DFT results

Compound & Case & Functional & Remark & Result \\
\hline
clean a-Al$_{2}$O$_{3}$ slab & Cl atom (bonded to Si, and to Al of the surface) of intact adsorbed SiMe3Cl, coverage 0.90 per nm² & r²SCAN on r²SCAN+rVV10 geometries & one small patch, and a learned potential made the glass; at best metastable, as a reacted form is lower & ground-state QTAIM charge of Cl -0.80 e; final-state Bader charge of Cl, including the core-hole charge -0.04 e; change in adsorbate Bader electron population from the ground state to the core-hole state (overestimates electron transfer) 0.09 \\
ZrO$_{2}$($\bar{1}$11) (monoclinic, clean surface) & Cl atom (bonded to Si, and to Zr of the surface; one of 3 alike) of intact adsorbed Si2Cl6, coverage 0.75 per nm² & r²SCAN on r²SCAN+rVV10 geometries & at best metastable, as a reacted form is lower & ground-state QTAIM charge of Cl -0.71 e; final-state Bader charge of Cl, including the core-hole charge -0.01 e; change in adsorbate Bader electron population from the ground state to the core-hole state (overestimates electron transfer) 0.18; range of initial-state Cl 2p3/2 core-level shifts among like atoms (max − min) 0.36 eV \\
(2×2) adatom and rest-atom reconstruction of bare Si(111) & Cl atom (in BCl2; bonded to B; one of 2 alike) of reacted BCl3 (split into BCl2 (on Si) and Cl (on Si)), coverage 0.65 per nm² & r²SCAN on r²SCAN+rVV10 geometries & the real surface's full reconstruction is left out; other products may be lower & ground-state QTAIM charge of Cl -0.71 e \\
AlN(10-10), with one OH on each top Al and one H on each top N & Cl atom (bonded to Si; accepting an H bond from N; one of 2 alike) of intact adsorbed SiH2Cl2, coverage 1.08 per nm² & r²SCAN on r²SCAN+rVV10 geometries & the surface is metastable, as it has a lower form & ground-state QTAIM charge of Cl -0.78 e; final-state Bader charge of Cl, including the core-hole charge 0.01 e; change in adsorbate Bader electron population from the ground state to the core-hole state (overestimates electron transfer) 0.11; range of initial-state Cl 2p3/2 core-level shifts among like atoms (max − min) 0.07 eV \\
adsorbate-free Pt(111) & Cl atom (bonded to 3 Pt of the surface; one of 2 alike) of the adsorbed product of the step WCl4* → WCl3* + Cl* (earlier: WCl5 dissociates at its bond to Cl), coverage 0.94 per nm² & r²SCAN on r²SCAN+rVV10 geometries & the program warned about the relaxation's electronic state; the product may have lower forms & ground-state QTAIM charge of Cl -0.31 e; final-state Bader charge of Cl, including the core-hole charge 0.03 e; change in adsorbate Bader electron population from the ground state to the core-hole state (overestimates electron transfer) 0.71 \\
aminated monoclinic HfO$_{2}$(001) (bridging NH$_{2}$: 3.8 nm⁻², bridging OH: 3.8 nm⁻²) & Cl atom (bonded to Cl, and to N and Hf of the surface) of intact adsorbed Cl2, coverage 0.95 per nm² & r²SCAN on r²SCAN+rVV10 geometries & the surface is metastable, as it has a lower form; at best metastable, as a reacted form is lower; a bond of the surface opens & ground-state QTAIM charge of Cl -0.06 e \\
Si0.5Ge0.5(100)-(2×1), with one H on each dimer atom & Cl atom (in BCl2; bonded to B; one of 2 alike) of the adsorbed product of the step Si-H* + BCl3 → Si-BCl2* + HCl, coverage 0.82 per nm² & r²SCAN on r²SCAN+rVV10 geometries & one random arrangement of the alloy; the product may have lower forms & ground-state QTAIM charge of Cl -0.71 e; final-state Bader charge of Cl, including the core-hole charge 0.00 e; change in adsorbate Bader electron population from the ground state to the core-hole state (overestimates electron transfer) 0.40 \\
bare Co(0001) & Cl atom (bonded to W) of intact adsorbed WCl5, coverage 1.19 per nm² & r²SCAN on r²SCAN+rVV10 geometries & a charge-transfer final state, so the main line may lie higher & final-state Bader charge of Cl, including the core-hole charge 0.02 e; change in adsorbate Bader electron population from the ground state to the core-hole state (overestimates electron transfer) 0.94 \\
uncovered (111) face of In$_{2}$O$_{3}$ in its bixbyite form & Cl atom (in Cl4Ta; bonded to Ta; one of 2 alike) of reacted TaCl5 (split into Cl4Ta (on In and O) and Cl (on In)), coverage 0.56 per nm² & r²SCAN on r²SCAN+rVV10 geometries & other products may be lower & ground-state QTAIM charge of Cl -0.54 e; final-state Bader charge of Cl, including the core-hole charge 0.11 e; change in adsorbate Bader electron population from the ground state to the core-hole state (overestimates electron transfer) 0.32; range of initial-state Cl 2p3/2 core-level shifts among like atoms (max − min) 0.27 eV \\
adsorbate-free W(110) & Cl atom (in Cl3Ti; bonded to Ti) of the adsorbed product of the step TiCl4 → TiCl3* + Cl*, coverage 0.88 per nm² & r²SCAN on r²SCAN+rVV10 geometries & the product may have lower forms & ground-state QTAIM charge of Cl -0.60 e; final-state Bader charge of Cl, including the core-hole charge 0.02 e; change in adsorbate Bader electron population from the ground state to the core-hole state (overestimates electron transfer) 0.69 \\